formula & space group & case & method & remark & result \\
\hline
gaseous CoFCl(tmeda) & - & name: chlorofluoro(tetramethylethylenediamine)cobalt & PBE0-D3(BJ)//ωB97X-D3(BJ) & not checked against measurements & vertical ionization energy 7.67 eV; adiabatic ionization energy 7.37 eV; adiabatic electron affinity (the anion is in loosely held pieces) 0.24 eV; anion vertical detachment energy (the anion is in loosely held pieces) 2.44 eV \\
otherwise H-covered Ge(001)-2×1 & - & reaction Br* + H* → HBr(g) (recombinative desorption) at facing atoms of two dimer rows (Ge-Br and Ge-H), 2.56 nm² cell & transition-state theory on r²SCAN+rVV10 & this method missed its lab check on barriers; a spin crossing wasn't calculated; the products lie above the transition state & log10 of the rate constant of crossing the barrier in s⁻¹ (300 °C) -6.3; log10 of the rate constant of crossing the barrier in s⁻¹ (400 °C) -3.3; log10 of the rate constant of crossing the barrier in s⁻¹ (500 °C) -1.2 \\
wurtzite AlN with Y on 8.33% of the cation sites & - & (0001) film at +1% biaxial strain, one quasi-random Al44Y4N48 cell, uniform polarization reversal through the layered hexagonal structure & r2SCAN meta-GGA & - & spontaneous polarization (half the charge switched along c) 121.8 μC/cm² \\
amorphous form of In$_{2}$O$_{3}$ & - & O atom (bonded to 3 In; 3.75 Å from the defect) at an O vacancy (charge +2; the missing O was bonded to 3 In; nearest metals In at 2.2 Å, In at 2.4 Å, In at 2.6 Å, In at 3.0 Å and In at 3.4 Å) & r2SCAN meta-GGA & not checked against measurements; a learned potential made the glass; without the cell's charged background, about 0.2 eV higher per unit of positive charge; with the core hole its sign may differ & initial-state O 1s binding-energy shift (relative to its element's mean in the defect-free film) -0.21 eV; initial-state O 1s binding-energy shift (relative to the same atom without the defect) -0.07 eV \\
amorphous ZnSnO$_{3}$ network & - & reaction Zn-O + NH3 → Zn-NH2 + H-O of one molecule with one Zn-O bond, at one 1.96 Å bond picked for a low product, with the attacked Zn bonded to 4 O, and the leaving O to 3 Zn and 1 Sn at angles of 98°, 109° and 148° to the bond & PBE0-D3(BJ) on r²SCAN+rVV10 geometries & a learned potential made the glass; the attacked bond doesn't fully break & calculated gap of the cell at Γ (at the transition state) 3.09 eV; calculated gap of the cell at Γ (in the product) 3.07 eV \\
baddeleyite (O$_{2}$Zr) & - & C-on-O substitution paired with a Sr-on-Zr substitution, in its lowest form at each charge & DD-r²SCAN & not checked against measurements & relaxation volume (charge +2, Fermi level at the valence band top) 13.7 Å³; relaxation volume (charge +2, Fermi level at the conduction band bottom) 14.3 Å³; slope of the formation energy with tensile biaxial strain in the (001) plane (charge +2, Fermi level at the valence band top) -152 meV/%; slope of the formation energy with tensile strain under uniaxial stress along [100] (charge +2, Fermi level at the valence band top) -12 meV/% \\
amorphous In-Ga oxide (In:Ga = 1:5) & - & O atom (bonded to 3 Ga; 3.16 Å from the defect) (the higher in coupling of 2 such) at interstitial H (charge -1; as a hydroxyl; nearest metals Ga at 2.3 Å, Ga at 2.8 Å, Ga at 2.8 Å, Ga at 2.8 Å and Ga at 3.2 Å) & HSE06 on r²SCAN geometries & such values missed their lab check; a learned potential made the glass; the structure isn't a minimum in HSE06; metals trap two of the electrons, and in HSE06 such forms are almost never as stable as charge +1 & quadrupole coupling C_Q of ¹⁷O 5.62 MHz \\
the gas-phase dissociative ionization e⁻ + Cu(nacnac)(N2) → Cu(N2)⁺ + nacnac + 2 e⁻ & - & nacnac: N,N'-dimethyl-2,4-pentanediiminato & r²SCAN-D4//ωB97X-D3(BJ) & not checked against measurements & thermochemical threshold energy at 0 K 11.52 eV \\
the reaction cyclo[CH(SiI)CHCHCHCH]* → cyclo[CH(Si)CHCHCHCH]* + I* on Si-terminated Mo5Si3(110) & - & - & harmonic transition-state theory on RPBE//rev-vdW-DF2 & a bond is so stretched that an adsorbate may be little more than its pieces; the barrier may be far too high, as the path may not begin at the reactant's lowest pose & log10 of the forward rate constant in s⁻¹ (200 °C) 10.2; log10 of the forward rate constant in s⁻¹ (300 °C) 10.7; log10 of the forward rate constant in s⁻¹ (400 °C) 11.0 \\
Sb-for-Si substitution at the Si-terminated NiSi$_{2}$(111)/Ta-terminated TaN(0001) (WC-type) CSL interface & - & substituting on the most compressed Si site, one solute atom per 0.88 nm², matched at 7:12 surface cells, rotated by 10.9°, TaN strained by -1% and -1% & r2SCAN meta-GGA & not checked against measurements; an idealized interface, with no sites tried inside the TaN & segregation energy from a substitutional site in bulk NiSi2 (negative if bound) -0.33 eV \\
HI(ads) → H(ads) + I(ads) on Al/Ni-terminated NiAl(110) with a preadsorbed I coverage of 7.5 nm⁻² & - & 0.94 nm² cell & optB88-vdW//rev-vdW-DF2 & the same calculation in rev-vdW-DF2 missed its lab check on clean surfaces' barriers; the layer rearranges into a higher form than its reference, and a lower one may exist; the barrier may be too high, as the path starts above the reactants' lowest state & reverse activation barrier from the separately adsorbed products 0.80 eV \\
AlGaSb$_{2}$ & P$\bar{4}$m2 & Be-on-Al substitution, an ordered alloy, with the pure elements as reservoirs & HSE06 hybrid DFT & not checked against measurements & formation energy with Fermi level in mid gap 0.57 eV; most stable charge with Fermi level in mid gap -1 e; formation energy with Fermi level at valence band top (charge -1) 1.12 eV \\
excess hydrogen atom in a-Ta$_{75}$Si$_{25}$ & - & in one cell, at the highest saddle of the easiest endless path, with nearby atoms Ta 1.84, Ta 1.87, Ta 1.87 Å away, without zero-point energy & RPBE on rescaled r²SCAN geometries & the same calculation in r2SCAN missed its lab check on diffusion barriers; for H in metallic glasses such barriers are mostly above the measured ones; a learned potential made the glass & activation energy of permeation (per atom, from H2 gas) 0.25 eV; activation energy of diffusion 0.56 eV \\
ferroelectric orthorhombic HfO$_{2}$ & - & Ti-on-Hf substitution paired with a Zr-on-Hf substitution, charge -2, spin 1, about C1 symmetry, nucleus: Zr with 7 O at 2.03 to 2.35 Å, part of the defect, 3.67 Å from the atom with the most spin & HSE06 hybrid DFT & the electron may be partly the host's own & net spin on the atom (in its Voronoi cell) 0.011 electrons; net s spin on the atom (in its PAW sphere) 0.001 electrons; net d spin on the atom (in its PAW sphere) 0.010 electrons \\
F-terminated α-quartz SiO$_{2}$(0001) (9.7 F/nm²) & - & etch step (*O)SiF3 + CHF3(g) → *OCHF2 + SiF4(g) (CHF3 breaking the last Si-O back bond; once the site has reacted with 1 HF), 1.44 nm² cell & r²SCAN+rVV10 & - & length of the new O-C bond in the product 1.38 Å \\
cubic Y2O3 & Ia-3 & Si on Y's site next to a vacancy of O, charge -3, C1 symmetry, local vibrational mode: the only one, mainly a stretch of O-Si & r2SCAN meta-GGA & its lab check passed, but had no case like this & harmonic wavenumber 714 cm-1; harmonic wavenumber (³⁰Si in place of ²⁸Si at the defect's Si) 710 cm-1; harmonic wavenumber (¹⁸O in place of ¹⁶O at an O 1.77 Å from the defect's Si) 687 cm-1 \\
chd adsorbed on Ru(0001) precovered with 3.1 Me-amd per nm² & - & 1.59 nm² cell, Me-amd: N,N'-dimethylacetamidinate, chd: 1,3-cyclohexadiene & r²SCAN+rVV10//rev-vdW-DF2 & the same calculation in rev-vdW-DF2 missed its lab check on clean surfaces & adsorption energy (negative if bound) -0.49 eV \\
non-crystalline Ga-Zn oxide of metal composition Ga:Zn = 1:2 & - & O atom (bonded to 2 Ga and 2 Zn; 3.34 Å from the defect) at an O vacancy holding two H (charge 0; as two H on metals; the missing O was bonded to 4 Zn; nearest metals Zn at 1.6 Å, Zn at 1.8 Å, Zn at 2.3 Å, Zn at 2.6 Å and Zn at 3.4 Å) & r2SCAN meta-GGA & such values missed their lab check; a learned potential made the glass & quadrupole coupling C_Q of ¹⁷O -3.47 MHz; field-gradient asymmetry η 0.21 \\
a single Sb adatom on Ag(100) & - & - & DFT (PBEsol) & not checked against measurements & adsorption energy from the free atom (negative if bound) -3.493 eV \\
clean (110)-oriented In$_{0.5}$Ga$_{0.5}$As surface & - & surface As atom (bonded to Ga and 2 In, and to Si of the adsorbate; 0.5 Å below the adsorbate-free surface's top heavy atom) beside reacted Si2Cl6 (split into Cl5Si2 (on As) and Cl (on Ga)), coverage 0.69 per nm² & HSE06 ΔSCF on r²SCAN+rVV10 geometries & its lab check passed, but had no case like this; the alloy is an ordered stand-in; other products may be lower & core-level As 3d5/2 binding-energy shift (relative to the substrate's own line) 0.50 eV \\
intermediate in the aqueous oxidation of the Si-H bond of SiH2(SiH3)-H (a cluster model of silicon) by H2O2 with HF & - & 3 further explicit waters, etchant at 1 mol/L, its parts already together, multistep oxidation; at this point: adduct & ωB97M-V/SMD//B3LYP-D4 & - & Si-H Wiberg bond order (bond to the leaving group) 0.72; intrinsic atomic orbital charge on the central Si 0.58 e; intrinsic atomic orbital charge on the leaving H -0.29 e; Si-F Wiberg bond order (new bond) 0.28 \\
HfO$_{4}$Zr & Pc & Au-on-Hf substitution, polar orthorhombic phase, Hf and Zr in alternate (001) planes, charge -2, spin 1/2, about C1 symmetry, nucleus: Zr with 7 O at 2.05 to 2.23 Å, 3.44 Å from the atom with the most spin & PBEsol on HSE06 geometries & hardly checked against measurements for such a metal; the isotropic part is numerically unsure by about 3 MHz; the isotropic part lacks core polarization & isotropic ⁹¹Zr hyperfine coupling a 2.98 MHz \\
Al(iPr-amd)I adsorbed on Al/Cu-terminated θ-CuAl2(101) & - & iPr-amd: N,N'-diisopropylacetamidinate & rev-vdW-DF2 & - & longest C-N bond length within the adsorbate 1.51 Å; Al-I bond length within the adsorbate 2.54 Å \\
In-Ga-Zn oxide (amorphous, 1:4:1 metal atomic ratio) & - & Ga atom (neighbours O at 1.77, 1.87 and 1.90 Å; H at 1.74 Å; nearest metal Ga at 3.15 Å; 1.74 Å from the defect) at an O vacancy holding one H (charge +1; as H on metal; the missing O was bonded to 1 In and 2 Ga; nearest metals Ga at 1.8 Å, Ga at 1.9 Å, In at 2.4 Å, Ga at 3.2 Å and Ga at 3.5 Å) & LAK on r²SCAN geometries & such values missed their lab check; a learned potential made the glass & quadrupole coupling C_Q of ⁷¹Ga -24.9 MHz; field-gradient asymmetry η 0.78 \\
second transition state in the aqueous cleavage of the Si-O bond of Si(OH)2-O in the ring Si(OH)2O(SiH2O)2 (a cluster model of strained SiO2) by HF2⁻ with NH4⁺ & - & 3 further explicit waters, etchant at 1 mol/L, its parts already together, associative path; at this point: Si-O breaks and 2 H transfers & B3LYP-D4/C-PCM & - & Si-O distance (bond to the leaving group) 2.240 Å; magnitude of the imaginary frequency 230 cm-1 \\
SiHCl$_{3}$ on an unpassivated rutile TiO$_{2}$(110) surface & - & coverage 0.87 per nm², intact & r²SCAN+rVV10 & not checked against measurements; depends on the slab's thickness; at best metastable, as a reacted form is lower in r2SCAN+rVV10 & adsorption energy (negative if bound) -0.82 eV \\
Al$_{4}$AsSb$_{3}$ & P$\bar{4}$3m & Cr in an interstitial position, an ordered alloy & HSE06 hybrid DFT & - & distance from the Cr atom to its nearest neighbour, Al (charge +2) 2.83 Å; distance from the Cr atom to its nearest neighbour, Al (charge +1) 2.80 Å \\
non-crystalline Ga-Zn oxide of metal composition Ga:Zn = 1:1 & - & O atom (bonded to 2 Ga and 2 Zn; to 1 Ga and 3 Zn without the defect; 3.33 Å from the defect) at interstitial H (charge +1; as a hydroxyl; nearest metals Zn at 2.5 Å, Ga at 2.5 Å, Ga at 2.5 Å, Ga at 2.6 Å and Zn at 2.8 Å) & LAK on r²SCAN geometries & such values missed their lab check; a learned potential made the glass; includes a lasting rearrangement of the glass & quadrupole coupling C_Q of ¹⁷O 2.78 MHz \\
K-doped monoclinic HfO$_{2}$ (P21/c) with K on 6.25% of cation sites and charge-compensating vacancies on 4.69% of O sites & - & stress-free, one quasi-random Hf30K2O61 cell & DFT-LDA & - & mean static permittivity (at fixed strain) 16.9; lowest principal static permittivity (at fixed strain) 14.3; middle principal static permittivity (at fixed strain) 18.0; highest principal static permittivity (at fixed strain) 18.3 \\
H grain-boundary diffusion in the (11$\bar{2}$1)[1$\bar{1}$00] symmetric tilt GB of HCP Ti & - & - & r2SCAN meta-GGA & this method missed its lab check & segregation energy from its most stable site in bulk Ti (negative if bound) 0.03 eV \\
an N vacancy with added F near the interface of Si3N4 on the polar faces of Al0.25Ga0.75N & - & 3.9 Å into the Al0.25Ga0.75N from interface 1, the metal face, (0001), of Al0.25Ga0.75N against Si3N4 & TASK & one site in one model; a metastable level in HSE06; the same calculation in HSE06 missed its lab check & transition level above valence band of Al0.25Ga0.75N (+2/+1) 2.62 eV; transition level above valence band of Al0.25Ga0.75N (+1/0) 2.15 eV \\
β-Si$_{3}$N$_{4}$(0001) with 6.0 NH$_{2}$/nm² and 6.0 NH/nm² & - & band of the torsion of NH2 bonded to Hf (mixed with the wag of NH2 bonded to Hf; one mode per cell) at the reacting site before the step N-HfCl(NH2)2* + NH3 → N-Hf(NH2)3* + HCl (earlier: HfCl4 binds at N-H and loses Cl as HCl, then NH3 replaces the grafted group's Cl with NH2, releasing HCl (twice)), 1.5 nm² cell & DFT (PBEsol) & not checked against measurements; less sure, as it couples to atoms that were held & infrared intensity (per cell, field normal to the surface) 25 km/mol \\